Calculations on bismuth substituting for manganese (Bi<sub>Mn</sub>) in Ca<sub>2</sub>MnO<sub>3</sub> (P-3m1, No. 164) (1-in-4 replacement) with PBEsol (remark: doubtful) yield a net spin moment of the cell of 14 μB.
Calculations on ordered K<sub>0.5</sub>Na<sub>0.5</sub>Ta<sub>0.5</sub>Nb<sub>0.5</sub>O<sub>3</sub> (Pmmm, No. 47) with SevenNet-0 (machine-learned potential) (remark: doubtful: the cell and its end members may not have kept one structure) yield an energy of mixing from KNaNb2O6 and KNaTa2O6 in the P4/mmm structure of 0.872 meV/atom.
With rVV10, we obtain for Li<sub>2</sub>ReBr<sub>6</sub> (P-31m, No. 162) (remark: not the ground state) a formation energy of -1.1 eV per atom.
With r2SCAN, we obtain for Sn substituting for Al in Ti3AlC (R-3m) (1 in 7) a substitution energy of 0.0 eV.
With r²SCAN+D3(BJ), we obtain for V substituting for Ge in GeO2 (I4/m) (12.5% V) a net spin moment of the cell of 1 μB and a largest spin moment on one atom of 0.841 μB.
With PBEsol+DMFT, we obtain for CuAgBrCl<sub>3</sub> (P1, No. 1) a largest lasting moment of a d shell in the paramagnet of 0.014 μB, a largest instantaneous moment of a d shell of 0.190 μB and a mass enhancement of the quasiparticles of 1.000.
Calculations on PdCuZnAl (P4mm) with PBEsol yield a lowest optical phonon at the zone centre (negative if imaginary) of 123.0 cm⁻¹.
With HSE06, we obtain for the (100) surface plane of KLi<sub>2</sub>SbSe<sub>4</sub> (I-42m, No. 121) (film thickness 10.5 Å) an electron affinity of 3.9 eV.
With r2SCAN, we obtain for Ti<sub>3</sub>NbN (Pm-3m, No. 221) a lattice constant a of 4.168 Å.
Calculations on the (110) surface plane of ordered W<sub>0.5</sub>Mo<sub>0.5</sub>Si (P4mm, No. 99) (film thickness 6.7 Å) with optB86b-vdW (remark: doubtful: it includes the strain energy of another functional's geometry) yield a surface energy of 2.5 J/m².
Measurements on LiNbO3 (R3c) find an optical gap of 3.78 eV (single crystal, indirect, non-reduced crystal, optical absorption). With LDA, we obtain for LiNbO3 (Pm) a calculated widest gap near the Fermi level of 1.844 eV and a calculated gap between filled and empty levels of 1.844 eV.
With vdW-DF-C09, we obtain for a sheet of Sn<sub>2</sub>InSbTe<sub>5</sub> (Cmc2<sub>1</sub>, No. 36) (N = 2 layers) an ionization potential of 4.5 eV.
With PBEsol, we obtain for neutral xenon at an interstitial site (Xe<sub>i</sub>) in Sr<sub>2</sub>CaIr (Pnma, No. 62) (vs. pure elements, 32 atoms/cell) a formation energy of 3.2 eV.
With r2SCAN, we obtain for ruthenium substituting for rhodium (Ru<sub>Rh</sub>) in V<sub>7</sub>Rh (Im-3m, No. 229) (1-in-4 replacement) a substitution energy of 0.0 eV.
With r2SCAN, we obtain for BaPdSb<sub>2</sub> (Cmcm, No. 63) a calculated band gap of 0.0 eV.
Calculations on La<sub>4</sub>PdPS<sub>2</sub> (P2/m, No. 10) with HSE06 yield an elastic Debye temperature of 273.7 K.
Calculations on the (010) surface plane of K<sub>2</sub>PbSeTe (P2<sub>1</sub>/m, No. 11) (film thickness 11.3 Å) with TASK yield a calculated smallest direct gap of 2.023 eV.
Calculations on Ag2SiTe3 (P21/c) with r2SCAN yield a formation energy of -0.1 eV per atom.
Calculations on a neutral hafnium-site vacancy (V<sub>Hf</sub>) in HfGa<sub>2</sub> (Cmmm, No. 65) (Hf-rich limit, 36-atom supercell) with SCAN+rVV10 (remark: doubtful: it includes the strain energy of another functional's geometry) yield a formation energy of 2.7 eV.
With HSE06, we obtain for MgNi2Cu3 (R-3m) a calculated band gap of 0.0 eV.
With r2SCAN, we obtain for a sheet of Li<sub>2</sub>PdBr<sub>6</sub> (P-31m, No. 162) (N = 2 layers) a calculated band gap of 1.6 eV.
Calculations on gallium substituting for mercury (Ga<sub>Hg</sub>) (site 2 of 2) in Cd<sub>4</sub>Hg<sub>2</sub>Se<sub>5</sub>Te (P3m1, No. 156) (1-in-6 replacement) with BLYP+D3 (remark: doubtful) yield a net spin moment of the cell of 0.000 μB and a largest spin moment on one atom of 0.000 μB.
With r²SCAN+SOC, we obtain for the (110) surface of Ta5Ru (P4/mmm) (11.3 Å film) a density of states within about 0.2 eV of the Fermi level of 0.902 states/eV per atom.
With HISS, we obtain for the (001) surface plane of LaSbO<sub>4</sub> (C2/c, No. 15) (film thickness 4.1 Å) a calculated smallest direct gap of 4.574 eV.